At the r2SCAN with HSE06's shift level, glassy Hf0.42La0.31Al0.15Zr0.12O1.77 (remark: a learned potential made the glass) shows a calculated Tauc bandgap Eg of 5.53 eV and an index of refraction (n) for 633 nm light of 2.039.
According to DFT-r2SCAN, non-crystalline 52.9SiO₂·25.7B₂O₃·21.3Al₂O₃ (remark: a learned potential made the glass) has a static relative permittivity of 4.81.
At the DFT-r2SCAN level, glassy Si0.6O0.07H0.33 (2.113 g/cc) (remark: a learned potential made the glass) shows a static relative permittivity of 11.0.
At the DFT-r2SCAN level, glassy Hf0.62Al0.3Ta0.08O1.89 (remark: a learned potential made the glass) shows a static relative permittivity of 15.1.
At the r2SCAN with HSE06's shift level, glassy Si0.47N0.43O0.1 (2.877 g/cc) (remark: a learned potential made the glass; this method failed a lab check: refractive index) shows an index of refraction (n) for 633 nm light of 2.325.
At the r2SCAN+D3 level, glassy Ge0.18Si0.14Te0.558Se0.122 (remark: a learned potential made the glass) shows a calculated electronic gap not counting tail states of 1.15 eV.
At the r2SCAN with HSE06's shift level, glassy Ge0.17Sb0.5Te0.24Se0.09 (remark: a learned potential made the glass) shows an index of refraction (n) for 1550 nm light of 5.396.
According to r2SCAN with HSE06's shift, glassy Ge0.48S0.52 (remark: a learned potential made the glass; this method failed a lab check: Tauc gap, between like materials) has a calculated Tauc bandgap Eg of 1.02 eV.
At the r2SCAN with HSE06's shift level, glassy La0.31Hf0.28Al0.27Ti0.14O1.71 (remark: a learned potential made the glass) shows a calculated Tauc bandgap Eg of 4.60 eV and an index of refraction (n) for 633 nm light of 1.988.
At the r2SCAN with HSE06's shift level, glassy Ge0.47As0.16Se0.37 (remark: a learned potential made the glass) shows an index of refraction (n) for 1550 nm light of 3.923.
At the DFT-r2SCAN level, amorphous W55Fe30B15 (remark: a learned potential made the glass) shows a mass density ρm of 14.93 g cm⁻³, an average number of nearest neighbors per atom of 12.3, an average bond distance of 2.678 Å and a formation energy per atom of 0.242 eV atom⁻¹.
According to DFT-r2SCAN, glassy ZrAlOxNy (Zr:Al = 77:23, O:N = 81:19) (remark: a learned potential made the glass) has a static relative permittivity of 22.2.
According to r2SCAN+rVV10, glassy Y0.66Zr0.18Si0.09Hf0.07O1.67 (remark: a learned potential made the glass) has a mass density ρm of 5.300 g cm⁻³, a Young's modulus E of 116 GPa, an average cation coordination of 6.19, an average bond distance of 2.217 Å and a formation energy per atom of -3.73 eV atom⁻¹.
According to r2SCAN+rVV10, amorphous B75Si25 at 2.350 g/cm³ (remark: a learned potential made the glass) has a Young's modulus E of 213 GPa, an average number of nearest neighbors per atom of 5.32, an average bond distance of 1.904 Å, a formation energy per atom of 0.273 eV atom⁻¹ and a hydrostatic pressure of -3.3 GPa.
According to r2SCAN with HSE06's shift, glassy Zr0.88Al0.06Y0.06O1.94 (remark: a learned potential made the glass) has a calculated Tauc bandgap Eg of 5.00 eV and an index of refraction (n) for 633 nm light of 2.203.
According to DFT-r2SCAN, amorphous La48Hf35Ti17 oxide (remark: a learned potential made the glass) has a static relative permittivity of 21.3.
According to r2SCAN with HSE06's shift, glassy In0.5Zn0.23Ga0.2Ge0.07O1.42 (remark: a learned potential made the glass) has an index of refraction (n) for 633 nm light of 2.034.
According to DFT-r2SCAN, amorphous Si82Y13Mg5 oxynitride with 45% N (remark: a learned potential made the glass) has a static relative permittivity of 8.01.
At the r2SCAN+rVV10 level, amorphous La54Y24Al22 oxynitride with 48% N (remark: a learned potential made the glass) shows a mass density ρm of 5.487 g cm⁻³, a Young's modulus E of 81.6 GPa, an average cation coordination of 5.31, an average bond distance of 2.347 Å and a formation energy per atom of -2.51 eV atom⁻¹.
According to DFT-r2SCAN, glassy Zn0.72Hf0.14Si0.14O1.28 (remark: a learned potential made the glass) has a static relative permittivity of 12.6.
At the r2SCAN+rVV10 level, glassy Ge0.32Sb0.15Te0.25Se0.28 (remark: a learned potential made the glass) shows a mass density ρm of 5.303 g cm⁻³, a Young's modulus E of 26.5 GPa, an average number of nearest neighbors per atom of 2.82, an average bond distance of 2.638 Å and a formation energy per atom of -0.0548 eV atom⁻¹.
At the r2SCAN with HSE06's shift level, glassy Al0.75P0.25O1.75 (remark: a learned potential made the glass) shows a calculated Tauc bandgap Eg of 6.36 eV and an index of refraction (n) for 633 nm light of 1.612.
At the r2SCAN+rVV10 level, glassy In0.62Zn0.21W0.17O1.65 (remark: a learned potential made the glass) shows a mass density ρm of 6.841 g cm⁻³, a Young's modulus E of 94.9 GPa, an average cation coordination of 5.42, an average bond distance of 2.086 Å and a formation energy per atom of -1.87 eV atom⁻¹.
At the r2SCAN with HSE06's shift level, glassy As0.37Te0.4Se0.23 (remark: a learned potential made the glass) shows an index of refraction (n) for 1550 nm light of 3.782.
According to r2SCAN+rVV10, glassy La0.56Al0.44O1.5 (remark: a learned potential made the glass) has a mass density ρm of 5.133 g cm⁻³, a Young's modulus E of 86.7 GPa, an average cation coordination of 5.60, an average bond distance of 2.254 Å and a formation energy per atom of -3.52 eV atom⁻¹.
At the r2SCAN with HSE06's shift level, glassy Al0.76Y0.24O1.5 (remark: a learned potential made the glass) shows a calculated Tauc bandgap Eg of 5.83 eV and an index of refraction (n) for 633 nm light of 1.761.
According to DFT-r2SCAN, non-crystalline Co0.63Fe0.2B0.17 (remark: a learned potential made the glass) has a mass density ρm of 8.177 g cm⁻³, an average number of nearest neighbors per atom of 12.3, an average bond distance of 2.444 Å and a formation energy per atom of 0.0262 eV atom⁻¹.
According to r2SCAN+D3, amorphous Ge37Te56.7Se6.3 (remark: a learned potential made the glass) has a formation energy per atom of 0.0220 eV atom⁻¹.
At the r2SCAN with HSE06's shift level, glassy Si0.09Te0.77Se0.14 (remark: a learned potential made the glass) shows an index of refraction (n) for 1550 nm light of 4.215.
At the r2SCAN with HSE06's shift level, glassy HfLaSiBaOxNy (Hf:La:Si:Ba = 58:28:8:6, O:N = 86:14) (remark: a learned potential made the glass) shows a calculated Tauc bandgap Eg of 4.14 eV and an index of refraction (n) for 633 nm light of 2.100.
At the r2SCAN with HSE06's shift level, amorphous Sb55Ga11Se18Te16 (remark: a learned potential made the glass) shows an index of refraction (n) for 1550 nm light of 4.968.
According to DFT-r2SCAN, glassy SiSrZrOxNy (Si:Sr:Zr = 51:30:19, O:N = 81:19) (remark: a learned potential made the glass) has a static relative permittivity of 10.4.